Computed values

Calculations on Zr4N2SbS (space group P-6m2) with SevenNet-0 (machine-learned potential) yield an elastic constant C44 of 61.00 GPa, a Voigt-Reuss-Hill Poisson ratio ν_VRH of 0.332, a polycrystalline longitudinal sound velocity of 5.547 km/s, a transverse acoustic velocity v_T in polycrystalline form of 2.781 km/s and a θ_D from elastic constants of 365.7 K.

Calculations on LaZr2N3 (space group I4/mmm) with MACE-MPA-0 (machine-learned potential) yield an elastic constant C44 of 86.56 GPa, a Voigt-Reuss-Hill Poisson ratio ν_VRH of 0.268, a polycrystalline longitudinal sound velocity of 6.550 km/s, a transverse acoustic velocity v_T in polycrystalline form of 3.686 km/s and a θ_D from elastic constants of 503.8 K.

With MACE-MPA-0 (machine-learned potential), we obtain for CsKSeS (space group P3m1) an elastic constant C44 of 7.93 GPa, a Voigt-Reuss-Hill Poisson ratio ν_VRH of 0.260, a polycrystalline longitudinal sound velocity of 2.830 km/s, a transverse acoustic velocity v_T in polycrystalline form of 1.613 km/s and a θ_D from elastic constants of 157.3 K.

Calculations on PdNi2Al (space group P4/mmm) with PET-OMat-S (machine-learned potential) yield an elastic constant C44 of 101.0 GPa, a Voigt-Reuss-Hill Poisson ratio ν_VRH of 0.335, a polycrystalline longitudinal sound velocity of 5.669 km/s, a transverse acoustic velocity v_T in polycrystalline form of 2.822 km/s and a θ_D from elastic constants of 406.3 K.

With PET-OMat-S (machine-learned potential), we obtain for LaNiCuZn (space group R3m) an elastic constant C44 of 19.36 GPa, a Voigt-Reuss-Hill Poisson ratio ν_VRH of 0.336, a polycrystalline longitudinal sound velocity of 3.799 km/s, a transverse acoustic velocity v_T in polycrystalline form of 1.886 km/s and a θ_D from elastic constants of 236.8 K.

With PET-OMAD-S (machine-learned potential), we obtain for MoRu2Al (space group P4/mmm) an elastic constant C44 of 157.6 GPa, a Voigt-Reuss-Hill Poisson ratio ν_VRH of 0.298, a polycrystalline longitudinal sound velocity of 6.439 km/s, a transverse acoustic velocity v_T in polycrystalline form of 3.454 km/s and a θ_D from elastic constants of 479.6 K.

With MACE-MPA-0 (machine-learned potential), we obtain for BaZn2Si (space group R-3m) an elastic constant C44 of 20.95 GPa, a Voigt-Reuss-Hill Poisson ratio ν_VRH of 0.298, a polycrystalline longitudinal sound velocity of 3.606 km/s, a transverse acoustic velocity v_T in polycrystalline form of 1.935 km/s and a θ_D from elastic constants of 220.8 K.

Calculations on IrPt2Pd (space group P4/mmm) with PET-OMat-S (machine-learned potential) yield an elastic constant C44 of 95.43 GPa, a Voigt-Reuss-Hill Poisson ratio ν_VRH of 0.354, a polycrystalline longitudinal sound velocity of 4.186 km/s, a transverse acoustic velocity v_T in polycrystalline form of 1.992 km/s and a θ_D from elastic constants of 269.1 K.

Calculations on In2PSb (space group P3m1) with MACE-MPA-0 (machine-learned potential) yield an elastic constant C44 of 17.63 GPa, a Voigt-Reuss-Hill Poisson ratio ν_VRH of 0.325, an estimated Vickers hardness (empirical correlation) of 2.926 GPa, a polycrystalline longitudinal sound velocity of 3.826 km/s, a transverse acoustic velocity v_T in polycrystalline form of 1.948 km/s and a θ_D from elastic constants of 206.7 K.

With PET-OMAD-S (machine-learned potential), we obtain for CsAgTe (space group P4/nmm) an elastic constant C44 of 5.85 GPa, a Voigt-Reuss-Hill Poisson ratio ν_VRH of 0.292, a polycrystalline longitudinal sound velocity of 2.281 km/s, a transverse acoustic velocity v_T in polycrystalline form of 1.237 km/s and a θ_D from elastic constants of 127.2 K.

Calculations on TiVCu2Ge4 (space group P4mm) with PET-OMAD-S (machine-learned potential) yield an elastic constant C44 of 83.72 GPa, a Voigt-Reuss-Hill Poisson ratio ν_VRH of 0.282, a polycrystalline longitudinal sound velocity of 5.334 km/s, a transverse acoustic velocity v_T in polycrystalline form of 2.937 km/s and a θ_D from elastic constants of 403.4 K.

With rigid-ion Morse (force field), we obtain for Ba4Ge3O10 (space group I4/mmm) an elastic constant C44 of 54.08 GPa, a Voigt-Reuss-Hill Poisson ratio ν_VRH of 0.319, a polycrystalline longitudinal sound velocity of 5.717 km/s, a transverse acoustic velocity v_T in polycrystalline form of 2.950 km/s and a θ_D from elastic constants of 417.4 K.

Calculations on HfPtAuCu (space group I-4m2) with PET-MAD-S 1.6 (machine-learned potential) yield an elastic constant C44 of 68.25 GPa, a Voigt-Reuss-Hill Poisson ratio ν_VRH of 0.378, a polycrystalline longitudinal sound velocity of 3.759 km/s, a transverse acoustic velocity v_T in polycrystalline form of 1.663 km/s and a θ_D from elastic constants of 222.0 K.

With hybrid DFT (HSE06), we obtain for SrRhF6 (space group R-3) (remark: doubtful: it relaxed to a cell whose proportions differ from the given one's by over 8%) an elastic constant C44 of 15.87 GPa, a largest atomic spin magnetic moment of 0.689 μ_B, a Voigt-Reuss-Hill Poisson ratio ν_VRH of -0.007, a polycrystalline longitudinal sound velocity of 2.238 km/s, a transverse acoustic velocity v_T in polycrystalline form of 1.588 km/s and a θ_D from elastic constants of 195.0 K.

Calculations on Ti5Nb3 (space group P4/mmm) with PET-OMAD-S (machine-learned potential) yield an elastic constant C44 of 9.54 GPa, a Voigt-Reuss-Hill Poisson ratio ν_VRH of 0.440, a polycrystalline longitudinal sound velocity of 4.545 km/s, a transverse acoustic velocity v_T in polycrystalline form of 1.484 km/s and a θ_D from elastic constants of 196.5 K.

With PET-OMAD-S (machine-learned potential), we obtain for Cd2STe (space group P3m1) an elastic constant C44 of 8.65 GPa, a Voigt-Reuss-Hill Poisson ratio ν_VRH of 0.384, a polycrystalline longitudinal sound velocity of 3.407 km/s, a transverse acoustic velocity v_T in polycrystalline form of 1.480 km/s and a θ_D from elastic constants of 161.5 K.

With DFT (PBEsol), we obtain for AgSbAs2 (space group I-42d) an elastic constant C44 of 22.41 GPa, a Voigt-Reuss-Hill Poisson ratio ν_VRH of 0.368, a polycrystalline longitudinal sound velocity of 3.744 km/s, a transverse acoustic velocity v_T in polycrystalline form of 1.711 km/s and a θ_D from elastic constants of 191.8 K.

With DFT (PBEsol), we obtain for In6P4AsSb (space group P3m1) an elastic constant C44 of 22.52 GPa, a Voigt-Reuss-Hill Poisson ratio ν_VRH of 0.297, an estimated Vickers hardness (empirical correlation) of 4.175 GPa, a polycrystalline longitudinal sound velocity of 4.325 km/s, a transverse acoustic velocity v_T in polycrystalline form of 2.323 km/s and a θ_D from elastic constants of 256.6 K.

Calculations on Mg4Au2In (space group R-3m) with PET-MAD-S 1.6 (machine-learned potential) yield an elastic constant C44 of 20.43 GPa, a Voigt-Reuss-Hill Poisson ratio ν_VRH of 0.361, a polycrystalline longitudinal sound velocity of 3.521 km/s, a transverse acoustic velocity v_T in polycrystalline form of 1.644 km/s and a θ_D from elastic constants of 202.5 K.

With DFT (PBEsol), we obtain for NaScOsH6 (space group F-43m) an elastic constant C44 of 49.29 GPa, a Voigt-Reuss-Hill Poisson ratio ν_VRH of 0.235, a polycrystalline longitudinal sound velocity of 5.067 km/s, a transverse acoustic velocity v_T in polycrystalline form of 2.982 km/s and a θ_D from elastic constants of 483.4 K.

Calculations on La2LiCuSi2 (space group P-6m2) with MACE-MPA-0 (machine-learned potential) yield an elastic constant C44 of 37.90 GPa, a Voigt-Reuss-Hill Poisson ratio ν_VRH of 0.249, a polycrystalline longitudinal sound velocity of 4.498 km/s, a transverse acoustic velocity v_T in polycrystalline form of 2.599 km/s and a θ_D from elastic constants of 305.4 K.

Calculations on GaInS2 (space group R3m) with DFT (PBEsol) yield an elastic constant C44 of 20.62 GPa, a Voigt-Reuss-Hill Poisson ratio ν_VRH of 0.284, a polycrystalline longitudinal sound velocity of 4.040 km/s, a transverse acoustic velocity v_T in polycrystalline form of 2.219 km/s and a θ_D from elastic constants of 266.8 K.

With PET-MAD-S 1.6 (machine-learned potential), we obtain for HgZn2SSe2 (space group P3m1) an elastic constant C44 of 21.41 GPa, a Voigt-Reuss-Hill Poisson ratio ν_VRH of 0.325, a polycrystalline longitudinal sound velocity of 3.833 km/s, a transverse acoustic velocity v_T in polycrystalline form of 1.953 km/s and a θ_D from elastic constants of 226.7 K.

Calculations on YSc2InN (space group P4/mmm) with PET-OMAD-S (machine-learned potential) yield an elastic constant C44 of 65.11 GPa, a Voigt-Reuss-Hill Poisson ratio ν_VRH of 0.208, a polycrystalline longitudinal sound velocity of 6.020 km/s, a transverse acoustic velocity v_T in polycrystalline form of 3.654 km/s and a θ_D from elastic constants of 452.8 K.

With SevenNet-0 (machine-learned potential), we obtain for TiNbAl6 (space group P4/mmm) an elastic constant C44 of 25.14 GPa, a Voigt-Reuss-Hill Poisson ratio ν_VRH of 0.387, a polycrystalline longitudinal sound velocity of 6.137 km/s, a transverse acoustic velocity v_T in polycrystalline form of 2.638 km/s and a θ_D from elastic constants of 352.4 K.

Calculations on Y2Sc2AlN5 (space group R-3m) with PET-OMat-S (machine-learned potential) yield an elastic constant C44 of 112.1 GPa, a Voigt-Reuss-Hill Poisson ratio ν_VRH of 0.243, a polycrystalline longitudinal sound velocity of 8.050 km/s, a transverse acoustic velocity v_T in polycrystalline form of 4.689 km/s and a θ_D from elastic constants of 673.4 K.

Calculations on Cu2PS4 (space group I-42m) with SevenNet-l3i5 (machine-learned potential) yield an elastic constant C44 of 22.33 GPa, a Voigt-Reuss-Hill Poisson ratio ν_VRH of 0.355, a polycrystalline longitudinal sound velocity of 4.106 km/s, a transverse acoustic velocity v_T in polycrystalline form of 1.945 km/s and a θ_D from elastic constants of 241.0 K.

With PET-OMat-S (machine-learned potential), we obtain for CaPd2P4 (space group I4/mmm) an elastic constant C44 of 23.51 GPa and a Voigt-Reuss-Hill Poisson ratio ν_VRH of 0.340.

Calculations on CuHg2AlTe4 (space group I-42m) with DFT (PBEsol) yield an elastic constant C44 of 25.70 GPa, a Voigt-Reuss-Hill Poisson ratio ν_VRH of 0.333, a polycrystalline longitudinal sound velocity of 3.273 km/s, a transverse acoustic velocity v_T in polycrystalline form of 1.637 km/s and a θ_D from elastic constants of 175.2 K.

Calculations on Be2CdZnSe4 (space group P3m1) with MACE-MPA-0 (machine-learned potential) yield an elastic constant C44 of 19.20 GPa, a Voigt-Reuss-Hill Poisson ratio ν_VRH of 0.323, a polycrystalline longitudinal sound velocity of 4.463 km/s, a transverse acoustic velocity v_T in polycrystalline form of 2.280 km/s and a θ_D from elastic constants of 271.6 K.

Calculations on Ta2PtTi3 (space group R-3m) with EAM (force field) yield an elastic constant C44 of 41.56 GPa, a Voigt-Reuss-Hill Poisson ratio ν_VRH of 0.362, a polycrystalline longitudinal sound velocity of 4.435 km/s, a transverse acoustic velocity v_T in polycrystalline form of 2.062 km/s and a θ_D from elastic constants of 264.5 K.

Calculations on IrPd3Al4 (space group P4/mmm) with MACE-MPA-0 (machine-learned potential) yield an elastic constant C44 of 84.80 GPa, a Voigt-Reuss-Hill Poisson ratio ν_VRH of 0.363, a polycrystalline longitudinal sound velocity of 5.129 km/s, a transverse acoustic velocity v_T in polycrystalline form of 2.381 km/s and a θ_D from elastic constants of 329.9 K.